Task: estimate the r2SCAN result for Hf4C2SbTe [P-6m2] (remark: doubtful: the average over energy may be far from the value at the Fermi level itself, and can even change the other way).
Answer: DOS near E_F (about ±0.2 eV) 0.300 states/eV per atom

Task: estimate the r2SCAN result for Nb2IrCu [P4/mmm].
Answer: DOS near E_F (about ±0.2 eV) 0.933 states/eV per atom, free-carrier plasma energy averaged over all directions 6.281 eV, ab-plane unscreened plasma frequency 6.730 eV, unscreened plasma frequency along c 5.272 eV, ⟨ρλ⟩ (orientational average) 6.717 10⁻¹⁶ Ω m² and resistivity–mean free path product in the basal plane 5.750 10⁻¹⁶ Ω m²

Task: estimate the r2SCAN+SOC result for Sn3ZnSe4 [Amm2] (lattice parameters set to Cd3ZnSe4 values).
Answer: DOS near E_F (about ±0.2 eV) 0.200 states/eV per atom

Task: estimate the r2SCAN result for LaCu2Al3 [P6/mmm].
Answer: DOS near E_F (about ±0.2 eV) 0.280 states/eV per atom